Simulation summary

- O hopping along C(for Si²⁺)-Ge(for Si³⁺)-O at a Si(001)/SiO2 interface, model B (entry 16: Si-Si 2.32 Å, Si-O-Si 138°) at +2.0% strain with charge +1: PET-MAD (a learned potential) formation energy relative to the atom in crystalline Si and a host with the same charge 0.122 eV, energy change in the hop 4.44 eV
- Al migration along O-Ge-O with Ge substituting for Si⁴⁺ in amorphous SiO2 (model A, charge state +1, around site 76, Si-O-Si angles 137° and 158°): HSE06 formation energy relative to the atom in crystalline Si and a host with the same charge -4.23 eV, energy change in the hop 0.326 eV, migration barrier 1.47 eV
- Ge diffusion via the O-Si⁴⁺-O path at the SiO2/Si(110) interface (model A, -0.1% strain, q = +1, around 21, ∠Si-O-Si = 141° and 117°): HSE06 formation energy relative to the atom in crystalline Si and a host with the same charge 4.49 eV, migration barrier 0.113 eV
- O hopping along Si⁰-Si²⁺-NH(for O) at a Si(001)/SiO2 interface, model B (entry 10: Si-Si 2.33 Å, Si-O-Si 137°) with charge +1: PET-MAD (a learned potential) formation energy relative to the atom in crystalline Si and a host with the same charge -0.943 eV, energy change in the hop 4.13 eV
- Mg (q = +2) diffusing via the O-Si⁴⁺-O path in amorphous SiO2 (model A, site 40, Si-O-Si bond angles of 128° and 128°): PET-MAD (a learned potential) formation energy relative to the atom in crystalline Si and a host with the same charge -2.02 eV, energy change in the hop 1.55 eV
- B hopping along Si³⁺-O-C(for Si³⁺) at a Si(110)/SiO2 interface, model E (across 21: Si-O-Si 139°) with charge +1: r2SCAN (VASP, on a learned potential's structure) formation energy relative to the atom in crystalline Si and a host with the same charge 1.03 eV, energy change in the hop -2.15 eV
- O hopping along Si⁰-Si²⁺-O at a thick Si(001)/SiO2 interface, model D (entry 16: Si-Si 2.31 Å, Si-O-Si 132°) with charge +1: PET-MAD (a learned potential) formation energy relative to the atom in crystalline Si and a host with the same charge -0.613 eV, energy change in the hop 5.19 eV
- H migration in the +1 charge state along the O–Si⁴⁺–O path at a thick Si(001)/SiO2 interface (model D, around site 16, Si–O–Si angles 131° and 139°): r2SCAN (CP2K, relaxed) formation energy relative to the atom in crystalline Si and a host with the same charge -1.15 eV, migration barrier 1.01 eV